Ir2Bi5O12 (C2/m) by MS1 -> electronic density of states near the Fermi level (within about 0.4 eV) 0.288 states/eV per atom
trigonal OsBa₃Sb₂O₆ (P3̄m1, No. 164) by WC -> electronic density of states near the Fermi level (within about 0.4 eV) 0.392 states/eV per atom
orthorhombic Cu₄CaBaO₆ (Pmm2, No. 25) by r2SCAN -> electronic density of states near the Fermi level (within about 0.4 eV) 0.291 states/eV per atom
orthorhombic ReWMoNbSe₈ (Pmm2, No. 25) by HSE12 -> electronic density of states near the Fermi level (within about 0.4 eV) 0.246 states/eV per atom
Zr2TiCo2Si3 (Cmc21), -1% biaxial strain in the (001) plane by r2SCAN+SOC -> electronic density of states near the Fermi level (within about 0.4 eV) 0.724 states/eV per atom
TaNb2SiC4 (P3m1), P3m1 order with 10% unlike pairs by BEEF-vdW -> electronic density of states near the Fermi level (within about 0.4 eV) 0.425 states/eV per atom
monoclinic ZrMo₄STe₉ (Cm, No. 8) by r2SCAN -> electronic density of states near the Fermi level (within about 0.4 eV) 0.321 states/eV per atom
orthorhombic Al₄Pt₂NiRh (Imm2, No. 44), -1.6% strain applied along the [010] axis by r2SCAN -> electronic density of states near the Fermi level (within about 0.4 eV) 0.406 states/eV per atom
monoclinic Ga₂In₂Au₇ (C2/m, No. 12) by PBEsol -> electronic density of states near the Fermi level (within about 0.4 eV) 0.284 states/eV per atom
tetragonal Ni₃FeBa₂P₈ (P4̄m2, No. 115) by r2SCAN -> electronic density of states near the Fermi level (within about 0.4 eV) 0.450 states/eV per atom, spin polarization around the Fermi energy -16.50 %, maximum atom-resolved spin moment 1.674 μB
tetragonal AuIn₃Sr₄N₄ (I4mm, No. 107) by r2SCAN -> electronic density of states near the Fermi level (within about 0.4 eV) 0.336 states/eV per atom
rhombohedral SnCdMg₃O₆ (R3m, No. 160) by PBEsol -> electronic density of states near the Fermi level (within about 0.4 eV) 0.291 states/eV per atom
trigonal WTaS₂Te₂ (P3m1, No. 156) by OFR2 (remark: doubtful: the average over energy may be far from the value at the Fermi level itself, and can even change the other way) -> electronic density of states near the Fermi level (within about 0.4 eV) 0.488 states/eV per atom
orthorhombic Ni₄PdCoPt₂Si₄ (Amm2, No. 38), -1% (001) biaxial strain by PBEsol -> electronic density of states near the Fermi level (within about 0.4 eV) 0.336 states/eV per atom, E(ε) − E(0) 2.498 meV atom⁻¹, average in-plane normal stress (+ tensile, − compressive) -3.391 GPa
monoclinic Ta₄Hf₃N₇ (C2/m, No. 12) by r2SCAN -> electronic density of states near the Fermi level (within about 0.4 eV) 0.239 states/eV per atom, G_H 135.7 GPa, VRH Young's modulus 351.6 GPa, Voigt-Reuss-Hill Poisson ratio ν_VRH 0.295, longitudinal sound velocity v_l (polycrystalline) 5.687 km/s, transverse sound velocity v_t of the polycrystalline aggregate 3.065 km/s
monoclinic Hg₃SnCd₂Te₆ (Cm, No. 8), at 4 gigapascals by PBEsol -> electronic density of states near the Fermi level (within about 0.4 eV) 0.342 states/eV per atom